Calculated properties

wet-etch step in which F⁻ cleaves the Si-O bond of Si(CH₂NH₂)(OH)₂-OSiH₃, a cluster representing a low-κ film or a silane monolayer, in aqueous solution, 3 further explicit waters, etchant at 1 mol/L, associative path by ωB97M-V/C-PCM//B3LYP-D4 (remark: this method missed its lab check) → effective activation Gibbs energy at 25 °C (maximum rise above the lowest preceding minimum, reactants included) 54.8 kJ mol⁻¹, log10 k (Eyring, per bond, k in s⁻¹, 25 °C, 1 M etchant) 3.2